With LAK on r²SCAN geometries, we obtain for an O atom (neighbours Ga at 1.87 Å (which has 4 O), Zn at 1.95 Å (4 O), Zn at 1.95 Å (3 O), Zn at 2.22 Å (5 O); 3.2 Å from the defect) at an O vacancy (charge +1; the missing O was bonded to 1 In and 2 Zn; nearest metals Zn at 1.9 Å, Zn at 2.0 Å, In at 2.7 Å, Ga at 3.6 Å and Zn at 3.6 Å) in InGaZnO4 quenched into the amorphous state at 270 K ps⁻¹ (remark: not checked against measurements; a learned potential made the glass; this form is never the stable one in HSE06) an isotropic component of the ¹⁷O hyperfine tensor of -34.4 MHz, a principal ¹⁷O HFCC (smallest in magnitude) of -29.1 MHz, a ¹⁷O hyperfine coupling A_yy (intermediate-magnitude principal value) of -29.2 MHz and a principal value of A(¹⁷O) with the largest magnitude of -44.8 MHz.